{"compound": "Sb2BiPTe2Se4", "space_group": "Cm", "method": "RS-DDH", "theoretical band gap [eV]": 0.58}